Calculated properties

Task: estimate the RPBE//rev-vdW-DF2 result for the ruthenium (0001) surface with adsorbed AlCl (1.02 nm² cell) (remark: not checked against measurements; at best metastable in rev-vdW-DF2; a forced packing, past saturation).
Answer: ΔE_ads per adsorbate (mean, 13.8 nm^-2, negative = exothermic) -1.24 eV

Q: What does RPBE//rev-vdW-DF2 give for the molybdenum (110) surface with adsorbed NO (1.12 nm² cell) (remark: at best metastable in rev-vdW-DF2; lies above a mixture of thinner and denser layers in rev-vdW-DF2)?
A: The ΔE_ads per adsorbate (mean, 15.2 nm^-2, negative = exothermic) is -1.64 eV.

Task: estimate the r²SCAN+rVV10//rev-vdW-DF2 result for 1,5-cyclooctadiene adsorbed as an adlayer on Rh(111) (1.57 nm² cell, cod: 1,5-cyclooctadiene) (remark: not checked against measurements; the surface itself rearranges; at best metastable in rev-vdW-DF2; a forced packing, past saturation; the slab's lower magnetic state isn't used).
Answer: ΔE_ads per adsorbate (mean, 5.1 nm^-2, negative = exothermic) 1.17 eV

Q: What does RPBE//rev-vdW-DF2 give for an adlayer of tmeda on Co/Si-terminated CoSi2(110) (1.21 nm² cell, tmeda: tetramethylethylenediamine) (remark: not checked against measurements)?
A: The ΔE_ads per adsorbate (mean, 0.8 nm^-2, negative = exothermic) is 0.12 eV, the ΔE_ads per adsorbate (mean, 1.6 nm^-2, negative = exothermic) is 0.50 eV and the ΔE_ads per adsorbate (mean, 2.5 nm^-2, negative = exothermic) is 0.43 eV.